Relaxed structures from a DFT study of the gas-phase protolysis SiH(N(CH3)2)3 + HI → SiHI(N(CH3)2)2 + HN(CH3)2

They can include metastable forms and fragments. Learned potentials proposed many of the starting structures.

A free molecule (4 C, 13 H, 1 I, 2 N and 1 Si atoms, singlet), relaxed in ωB97X-D3(BJ):
21
pbc="F F F"
C 0.528 0.16 -1.995
H 0.843 0.98 -2.666
H 0.252 -0.705 -2.626
H 1.389 -0.131 -1.377
N -0.594 0.555 -1.154
C -1.761 0.955 -1.916
H -1.545 1.824 -2.567
H -2.59 1.224 -1.249
H -2.101 0.126 -2.564
Si -0.319 0.853 0.501
H 0.325 2.141 0.856
I -2.497 0.921 1.63
N 0.672 -0.373 1.144
C 0.32 -1.768 0.942
H -0.275 -1.879 0.024
H -0.275 -2.168 1.786
H 1.229 -2.386 0.841
C 1.44 -0.133 2.353
H 0.893 -0.452 3.261
H 1.671 0.938 2.453
H 2.395 -0.685 2.32

An intermediate (6 C, 20 H, 1 I, 3 N and 1 Si atoms, singlet), relaxed in ωB97X-D3(BJ):
31
pbc="F F F"
C -2.02 -1.402 0.762
H -1.326 -2.234 0.593
H -2.735 -1.324 -0.07
H -2.551 -1.582 1.707
N -1.239 -0.147 0.879
C -2.09 0.995 1.281
H -2.844 1.188 0.505
H -2.584 0.755 2.234
H -1.465 1.885 1.412
Si -0.231 0.153 -0.637
H -1.261 0.292 -1.693
N 0.705 -1.209 -0.981
C 0.219 -2.325 -1.771
H 0.044 -3.225 -1.152
H 0.952 -2.595 -2.552
H -0.726 -2.064 -2.272
C 1.98 -1.455 -0.315
H 1.901 -2.271 0.423
H 2.754 -1.712 -1.058
H 2.306 -0.561 0.232
N 0.57 1.613 -0.347
C 0.948 2.435 -1.486
H 2.027 2.35 -1.713
H 0.725 3.498 -1.288
H 0.388 2.136 -2.386
C 1.245 1.98 0.892
H 1 1.287 1.711
H 2.343 1.96 0.768
H 0.96 3.003 1.198
I 0.574 -1.076 3.429
H -0.567 -0.346 1.696
